Simulation summary

Calculations on CH4 precursor or reactant on an unpassivated cubic TaN (100) surface, distorted (0.65 intact molecules per nm²) with rev-vdW-DF2 (remark: the same calculation in r2SCAN+rVV10 missed its lab check; the thin slab distorts; the surface is metastable, as it has a lower form) yield an E_slab+ads − E_slab − E_ads,free of -0.15 eV.